DFT results

At the DFT (r2SCAN) level, a (110)-oriented half-Heusler MnPtSb surface (4.4 Å thin film) shows a net magnetic moment μ of 1.43 μB per atom.
At the DFT-PBEsol level, the Siᵢ⁰ defect in orthorhombic cobalt nickel silicide (Co₃NiSi₈) (space group Cmmm) (24-atom simulation cell) shows a DOS within ~0.4 eV of E_F of 0.245 states/eV per atom.
At the PET-MAD-S 1.6 (machine-learned potential) level, a (100)-oriented tetragonal Ag₂HgSiTe₄ surface (space group I4̄2m) (6.3 Å thin film) shows a surface formation energy of 0.33 J m⁻².
At the DFT-PBEsol level, a (101̄0)-oriented hexagonal Hf₃As₂S₃ surface (space group P6̄2m) (12.3 Å thin film) shows a surface formation energy of 1.53 J m⁻².
According to DFT-PBEsol, a (100)-oriented orthorhombic Si₂C surface (space group Imm2) (6.5 Å thin film) (remark: doubtful: it includes the strain energy of another functional's geometry) has a surface formation energy of 1.87 J m⁻².
According to DFT (r2SCAN), the (100) surface of SrScSi4 (space group I-4m2) (8.4 Å film) has an average nearest-neighbor distance of 2.522 angstrom, a film thickness t from the outermost nuclear positions of 6.780 angstrom and a closest atom–atom distance of 2.233 angstrom.
At the revPBE level, a (100)-oriented t-HfO₂ surface (7.1 Å thin film) shows a theoretical band gap E_g of 3.89 eV. Experiment gives bulk HfO2 (phase not stated) a band gap of 5.6 eV.
At the DFT-PBE level, rhombohedral titanium aluminum carbide (TiAlC₂) (space group R3̄m) shows an elastic stiffness coefficient c13 of 151.3 GPa, an elastic stiffness coefficient c33 of 324.5 GPa, an elastic stiffness coefficient c44 of 79.12 GPa, a Voigt-Reuss-Hill Poisson ratio ν_VRH of 0.309, a polycrystalline longitudinal sound velocity of 9.115 km s⁻¹ and a speed of sound (shear waves, polycrystal) of 4.788 km s⁻¹.
At the DFT (r2SCAN) level, triclinic KNaLi₆Pb₂O₈ (space group P1) shows an effective mass of electrons of 0.47 mₑ.
According to DFT-PBE, a (100) slab of orthorhombic chromium tantalum oxide (CrTaO₄) (space group Cmmm) (6.5 Å thin film) has a surface formation energy of 1.26 J m⁻².
According to DFT (r2SCAN), a sheet of FeOCl (space group Pmmn) (3 layers) (remark: not the ground state) has an electron affinity of 6.43 eV.
At the DFT (r2SCAN) level, monoclinic In₄B₂AsP₅ (space group Cm) (remark: doubtful: it includes the strain energy of another functional's geometry) shows an enthalpy of mixing ΔH_mix from the Imm2 end members In₂BAs₃ and In₂BP₃ of -15.05 meV atom⁻¹.
According to PBE+D3(BJ), the V_Se⁰ defect in hexagonal Ga₂SeS (space group P6₃mc) (-1.5% biaxial (0001) strain, 32-atom supercell, elemental reference states) has a formation energy E_f of 2.40 eV.
At the DFT-PBEsol level, tetragonal copper thallium telluride (Cu₂TlTe₂) (space group I4/mmm) shows a cell volume per atom of 23.5 A^3/atom.
At the DFT-PBEsol level, a (001) film of Ta2NbGe4Si2 (about 13 Å thick (on the ordered crystal's own axes), with C for the outermost Ge) shows a DOS within ~0.2 eV of E_F of 0.420 states/eV per atom.
According to r2SCAN+D3(BJ), an atomically thin sheet of Sb₃GaSe₄Te₂ (remark: doubtful) has an ionisation energy of 5.05 eV.